Simulation summary

ordered Mg0.5Zn0.5O (P3m1), +1.5% (0001) biaxial strain
functional: HSE
remark: doubtful: it includes the strain energy of another functional's geometry
energy relative to the unstrained structure: 8.058 meV per atom

platinum diarsenide (P-3m1), initial space group C2/m
functional: PBE+D3(BJ)
average DOS within approximately ±0.4 eV of the Fermi level: 0.435 states/eV per atom
ΔE relative to the pyrite structure: 334.9 meV per atom

InAlPSb (Pmm2)
functional: GGA-PBEsol
S-wave velocity of the polycrystalline material: 2.545 km s⁻¹
Θ_D (elastic): 281.8 K

NbW2C3 (P-62m), pressure: 10 GPa
functional: r²SCAN
a: 5.078 Å
c-axis length: 2.827 Å
calculated density: 13.06 g/cc
average nearest-neighbor distance ⟨d_NN⟩: 2.197 Å